Simulation summary

Formula & Space group & Case & Theory & Remark & Result \\
\hline
corundum (aluminium oxide) & - & Ca at the Al position neighboring Si at the Al position, charge -1, spin 1/2, about C1 symmetry, nucleus: Si with 3 O at 1.67 to 1.75 Å, part of the defect and with the most spin & DD-PBE0 on HSE06 geometries & this charge is never the stable one & ∫(ρ↑ − ρ↓) dV over the atom's Voronoi cell 0.518 electrons \\
antipolar Pbca phase of Hf$_{0.5}$Zr$_{0.5}$O$_2$ with Mg substituted on 3.12% of the cation sites and 1.56% of the O sites vacant for charge compensation & - & clamped to the polar phase's (001) plane at +1% biaxial strain, in its own lowest orientation, one quasi-random Zr16Hf15MgO63 cell & r2SCAN+rVV10 & - & mean q$_B$(Mg) 1.77 e; mean q$_B$(Hf) 2.73 e; mean q$_B$(Zr) 2.69 e; mean q$_B$(O) -1.36 e \\
reaction HCOOH* → HCO* + OH* on Ru(10-15) precovered with 2.2 tmm per nm² & - & 1.35 nm² cell, tmm: trimethylenemethane & harmonic transition-state theory on rev-vdW-DF2 & this method missed its lab check on clean surfaces' barriers; the layer rearranges into a lower form than its reference; an adsorbed state may be short-lived; the layer has a lower arrangement that the search missed; counts from the reactant's rearranged layer; the search may have missed a lower arrangement of the layer & log10 of the forward rate constant in s⁻¹ at 200 °C 7.8; log10 of the forward rate constant in s⁻¹ at 300 °C 8.8; log10 of the forward rate constant in s⁻¹ at 400 °C 9.5 \\
a single Sn adatom on bare TiN(111), ending in Ti & - & - & transition-state theory on RPBE with rev-vdW-DF2's prefactor & the same calculation in r2SCAN+rVV10 missed its lab check on barriers; the program warned about an electronic state; the slab's magnetism may be an artefact; only a scale, as the barrier is under 3 kT & Γ$_{hop}$ per path in the easiest direction at 250 °C 1.5e+11 s⁻¹; Γ$_{hop}$ per path in the easiest direction at 400 °C 2.5e+11 s⁻¹ \\
migration of C atoms through the bulk iridium lattice & - & - & RPBE+D4 & the same calculation in r2SCAN missed its lab check & activation energy for diffusion (including any defect formation energy) 1.78 eV \\
zirconium monocarbide & Fm-3m, No. 225 & Na impurity, rich limits set by the pure elements or spontaneous vacancies, ignoring other compounds & RPBE on r2SCAN geometries & the same calculation in r2SCAN missed its lab check & equilibrium E$_a$ for Zr-vacancy-assisted diffusion from the ground-state site, Zr-rich 8.91 eV; equilibrium E$_a$ for Zr-vacancy-assisted diffusion from the ground-state site, C-rich 8.03 eV \\
slab model of the antipolar orthorhombic Pbca HfO$_2$ (100) surface (free-standing, 6 cation layers) & - & indexed on a 10.0 × 5.2 × 5.0 Å cell, with 2 NH3 taken up on each face per 26 Å² cell & r2SCAN+rVV10 & not checked against measurements; sensitive to the arrangement of H; the k-mesh can miss a band edge & E$_{vac}$ − E$_{CBM}$(bulk) averaged over both faces -0.29 eV \\
Ge(110), each top Ge atom capped by one H, after adsorption of 0.7 HCl nm⁻² & - & removal of one surface atom as GeCl(g), 1.36 nm² cell & RPBE//r2SCAN+rVV10 & not checked against measurements; a rebuilt layer, which a real surface needn't reach; an upper bound & energy required for removal at the least strongly held site found, any ligands being taken from the surface 3.13 eV \\
the reaction CH3CH2CH2CH* → CH3CH2CH2C* + H* on Al/Ru-terminated RuAl(110) & - & - & harmonic transition-state theory on rev-vdW-DF2 & this method missed its lab check on barriers; no saddle was found on the path & log10 of the forward rate constant in s⁻¹ at 200 °C 11.7; log10 of the forward rate constant in s⁻¹ at 300 °C 12.1; log10 of the forward rate constant in s⁻¹ at 400 °C 12.4; log10 of the reverse rate constant in s⁻¹ at 300 °C, per site at unit coverages 4.2 \\
polar orthorhombic (Pca21) Hf0.5Zr0.5O2 with Ce on 12.5% of the cation sites & - & (111) film at -2% biaxial strain, one quasi-random Hf14Zr14Ce4O64 cell, uniform polarization reversal through the tetragonal structure & r2SCAN & not checked against measurements & activation barrier for ferroelectric switching 38.8 meV per formula unit; energy difference between the reversed and initial states at fixed dopant positions 12.4 meV per formula unit; P$_s$ along c (ΔP/2) 49.8 μC/cm² \\
elementary step Si$_3$H$_8$* → SiH$_3$SiH$_2$* + SiH$_3$* on NiSi(111) (Ni/Si termination) precovered with 1.9 Cp per nm² & - & 1.54 nm² cell & harmonic transition-state theory on RPBE//rev-vdW-DF2 & - & log10 of the reverse rate constant in s⁻¹ at 300 °C, per site at unit coverages -10.2; log10 of the reactive sticking probability at 300 °C, assuming no blocking by the layer -17.7 \\
the reaction vtms* → Si(CH3)3* + CH2CH* on Al/Cu-terminated η2-CuAl(001) (axes b < c < a) & - & vtms: vinyltrimethylsilane, SiC5H12 & optB88-vdW//rev-vdW-DF2 & the same calculation in rev-vdW-DF2 missed its lab check & activation energy from the adsorbed reactant 1.71 eV; transition-state energy relative to the gas-phase reactant -0.12 eV \\